First-principles data

crystal; symmetry; functional; volume-normalised absorption cross-section of a small spherical particle in water over 400–700 nm [μm²/μm³]; volume-normalised absorption cross-section of a small spherical particle in water over 700–1350 nm [μm²/μm³]
rhombohedral SrCaIrSi; #160; r2SCAN+rVV10; 31; 11
hexagonal CaZn2; #194; r2SCAN; 19; 3.9
rhombohedral Ni2RhSn4; #166; r2SCAN; 13; 6.2
orthorhombic RbPdH2; #63; r2SCAN; 17; 14
V6Rh12Zn; R-3; r2SCAN; 7.1; 2.3
Ti3RhC2; P63/mmc; r2SCAN; 13; 4.7
tetragonal CeNi2Si2; #139; r2SCAN; 20; 5.2
trigonal Pt3Cu2Au; #164; r2SCAN; 18; 3.6
Zr2ZnAl3; R-3m; r2SCAN; 12; 4.1
tetragonal Ca2PdAu3Al4; #115; r2SCAN; 26; 3.7
cubic Ni5S8; #216; r2SCAN; 20; 5.2
orthorhombic Ca7Al3N2; #65; r2SCAN; 15; 9.0
monoclinic Pr4Pd10In21; #12; r2SCAN; 15; 4.6
Ta6W5Mo; Immm; r2SCAN; 14; 4.5
HfZrP2; P-3m1; r2SCAN; 18; 5.2
MgIn8Ga6; R-3; r2SCAN; 7.6; 2.1
rhombohedral Ca4AuBi2; #166; r2SCAN+rVV10; 11; 7.0
rhombohedral ordered SrMg1.5Zn0.5; #166; r2SCAN; 37; 3.4
tetragonal YCu8Ga4; #139; r2SCAN; 19; 3.7
tetragonal NbPd15Zn4; #123; r2SCAN; 14; 4.4
MgPdSi; P21/c; r2SCAN; 17; 5.3
tetragonal Mg4AgAl; #97; r2SCAN; 9.7; 1.9
rhombohedral Er2Zn17; #166; r2SCAN; 8.7; 4.3
tetragonal CePd6Cd; #123; r2SCAN; 10; 4.3